Formula  Space group  Theory  Result
Pb(OH)I  Pnma  r2SCAN shifted to the HSE06 gap+SOC  long-wavelength refractive index 2.37; high-frequency dielectric constant ε_∞ 5.62; n(589 nm) 2.56; Δn(λ → ∞) 0.125; birefringence at 589 nm 0.175; Abbe's number 8.9
AgHBr3  P-1  r2SCAN+rVV10 shifted to the HSE06 gap  long-wavelength refractive index 2.11; high-frequency dielectric constant ε_∞ 4.46; n(589 nm) 2.30; Δn(λ → ∞) 0.627; birefringence at 589 nm 0.953; lowest photon energy with direct absorption coefficient α_dir ≥ 1 μm⁻¹ 2.36 eV
Rb3CeNp2S6 (rubidium cerium neptunium sulfide)  C2/m  r2SCAN+rVV10 shifted to the HSE06 gap  long-wavelength refractive index 2.25; high-frequency dielectric constant ε_∞ 5.05; n(589 nm) 2.62; Δn(λ → ∞) 0.337; birefringence at 589 nm 0.902; lowest photon energy with direct absorption coefficient α_dir ≥ 1 μm⁻¹ 1.82 eV
CaBa2Si4B2O14  I-42m  r2SCAN shifted to the HSE06 gap  long-wavelength refractive index 1.62; high-frequency dielectric constant ε_∞ 2.61; n(589 nm) 1.63; Δn(λ → ∞) 0.002; birefringence at 589 nm 0.002; Abbe's number 76
TlMgVCl6 (thallium magnesium vanadium chloride)  C2/c  r2SCAN+U+rVV10 shifted to the HSE06 gap  long-wavelength refractive index 1.82; high-frequency dielectric constant ε_∞ 3.33; n(589 nm) 1.88; Δn(λ → ∞) 0.037; birefringence at 589 nm 0.052; lowest photon energy with direct absorption coefficient α_dir ≥ 1 μm⁻¹ 2.87 eV
C10H13ClN6O3  P-1  r2SCAN+rVV10 shifted to the HSE06 gap  long-wavelength refractive index 1.72; high-frequency dielectric constant ε_∞ 2.96; n(589 nm) 1.76; Δn(λ → ∞) 0.228; birefringence at 589 nm 0.266; Abbe's number 28
C8H10N4NiO6S2  P-1  r2SCAN+rVV10 shifted to the HSE06 gap  long-wavelength refractive index 1.86; high-frequency dielectric constant ε_∞ 3.46; n(589 nm) 1.91; Δn(λ → ∞) 0.446; birefringence at 589 nm 0.501; Abbe's number 22
Fr3Rb(TeO3)2  P-3m1  r2SCAN+rVV10 shifted to the HSE06 gap  long-wavelength refractive index 1.77; high-frequency dielectric constant ε_∞ 3.14; n(589 nm) 1.81; Δn(λ → ∞) 0.063; birefringence at 589 nm 0.071; Abbe's number 31